## reaction Al(acac)(CH3)* → Al(CH3)* + acac* on Ru(0001), acac: acetylacetonate
optB88-vdW//rev-vdW-DF2 results
remark: this method puts whole depositions too far uphill
energy of reaction with all species adsorbed separately: 0.96 eV

## hydroxylated (101) surface of α-cristobalite SiO2, 4.9 OH nm⁻², all single silanols, reaction O-Hf(NEtMe)3* → O-Hf(NEtMe)(NMeCHMe)* + HNEtMe (hydrogen transfer between ligands; following O-H* + Hf(NEtMe)4 → O-Hf(NEtMe)3* + HNEtMe; the grafted Hf is bonded to one O and one OH of the surface), 1.63 nm² simulation cell
RPBE//r2SCAN+rVV10 results
remark: not checked against measurements; other bonds change too
ΔE_rxn (separated products): 0.91 eV
ΔE_r to the adsorbed product state, prior to desorption: 0.86 eV
ΔE_des of the gaseous product: 0.05 eV

## bare W(110), reaction MeSH → SMe* + H* (by S-H scission; MeSH = methanethiol), 1.13 nm² cell
RPBE//r2SCAN+rVV10 results
remark: not checked against measurements
energy change of reaction from isolated reactants to adsorbed products: -2.40 eV

## MoO2Cl* dissociation to MoOCl* + O* at the (110) surface of molybdenum
rev-vdW-DF2 results
remark: this method puts whole depositions too far uphill
energy of reaction with all species adsorbed separately: -0.64 eV

## the reaction CH2C(O)CHO* + O* → CH2C(O)CO* + OH* on Cu(111)
RPBE//rev-vdW-DF2 results
remark: not checked against measurements
energy of reaction with all species adsorbed separately: 0.03 eV

## Al(acac)* → Al* + acac* on the Rh(211) surface, acac: acetylacetonate
RPBE//rev-vdW-DF2 results
remark: this method puts whole depositions too far uphill
energy of reaction with all species adsorbed separately: 0.76 eV

## OH/NH-covered β-Si3N4(0001), with 6.0 OH nm⁻² and 6.0 NH nm⁻², reaction O-H* + MoCp2H2 → O-MoH2(C5H5)* + CpH (MoCp2H2 = bis(cyclopentadienyl)dihydridomolybdenum), 1.50 nm² periodic slab model
rev-vdW-DF2//r2SCAN+rVV10 results
remark: not checked against measurements; the slab has a lower form
energy change of reaction from isolated reactants to adsorbed products: 0.04 eV
net reaction energy with reactants and products at infinite separation: 1.11 eV
gaseous product desorption energy: 1.07 eV

## reaction AlCl* + H* → Al* + HCl* on Al-terminated θ-CuAl2(001)
optB88-vdW//rev-vdW-DF2 results
remark: this method puts whole depositions too far uphill
energy of reaction with all species adsorbed separately: 1.32 eV

## (110)-oriented rutile SnO2 whose fluorinated surface holds 4.7 terminal and 4.7 bridging F ligands per square nanometre, etch step *SnF + HCl(g) → *SnF-Cl + H (on 1 F) (HCl splitting its H-Cl bond), in-plane supercell area: 1.29 nm2
r2SCAN+rVV10 results
remark: not checked against measurements; other bonds change too; sensitive to the slab's thickness; the product isn't quite the equation's
E(product) − E(separated reactants): 0.26 eV

## OH* → H* + O* on Al/Ir-terminated IrAl(110)
optB88-vdW//rev-vdW-DF2 results
remark: not checked against measurements
energy of reaction with all species adsorbed separately: -0.44 eV

## clean TiN(100), reaction Mo(PhEt)2 → Mo(PhEt)* + PhEt* (Mo(PhEt)2 = bis(ethylbenzene)molybdenum) at a full inhibitor layer of 3-hexyne (bound by hexyne → C6H9* + ½ H2; 2.8 per nm²), less one molecule per cell,, 1.78 nm² periodic slab model
rev-vdW-DF2//r2SCAN+rVV10 results
remark: not checked against measurements; a structure isn't fully relaxed; other bonds change too; the inhibitors move aside, over an unknown barrier
energy change of reaction from isolated reactants to adsorbed products: -0.58 eV

## a-Y2O3, reaction Y-O + HF → Y-F + H-O of one molecule with one Y-O bond, avg. over 3 typical bond sites
PBE0-D3(BJ) on r2SCAN+rVV10 geometries results
remark: the same calculation in r2SCAN+rVV10 missed its lab check on reaction energies; a learned potential made the glass; the search is unsure in glasses with a metal; at some sites the attacked bond doesn't fully break
reaction energy relative to the gas-phase molecule and the pristine glass (negative = exothermic): -0.96 eV

## SiF3I(a) → SiF2I(a) + F(a) on NiSi(111)-Ni/Si
optB88-vdW//rev-vdW-DF2 results
remark: not checked against measurements
energy of reaction with all species adsorbed separately: -1.22 eV

## the reaction IrHCl2* + H* → IrCl2* + H2* on Ir(111)
r2SCAN+rVV10//rev-vdW-DF2 results
remark: this method puts whole depositions too far uphill; a bond is so stretched that an adsorbate may be little more than its pieces
energy of reaction with all species adsorbed separately: 1.34 eV

## CH2CHCHC(ads) → CHCHCHC(ads) + H(ads) on Si-terminated tetragonal WSi2(112)
r2SCAN+rVV10//rev-vdW-DF2 results
remark: not checked against measurements; the surface itself rearranges
energy of reaction with all species adsorbed separately: 0.19 eV

## hydroxylated monoclinic ZrO2(-111), with 4.5 bridging OH per nm², reaction [C6H6N]* + Ru(tmm)(CO)3 → [C6H6N]Ru(tmm)(CO)2* + CO (Ru(tmm)(CO)3 = tricarbonyl(trimethylenemethane)ruthenium) at a full inhibitor layer of aniline (bound by aniline + OH* → C6H6N* + H2O; 2.3 per nm²), 1.33 nm² cell
optB88-vdW//r2SCAN+rVV10 results
remark: not checked against measurements
energy change of reaction from isolated reactants to adsorbed products: 0.49 eV

## CHOH(a) → COH(a) + H(a) on CoAl(110)-Al/Co
RPBE//rev-vdW-DF2 results
remark: not checked against measurements
energy of reaction with all species adsorbed separately: -1.02 eV

## amorphous HfO2 with 6.7 OH/nm², reaction O-H* + HfCl4 → O-HfCl3* + HCl at a full inhibitor layer of 2,2,6,6-tetramethyl-3,5-heptanedione (enol) (bound by Hthd + OH* → C11H19O2* + H2O; 1.7 per nm²), 1.19 nm² periodic slab model
ωB97M-V//r2SCAN+rVV10 results
remark: not checked against measurements; a surface atom is drawn up, over an unknown barrier; one patch of a glass that a learned potential made
net reaction energy with reactants and products at infinite separation: 0.69 eV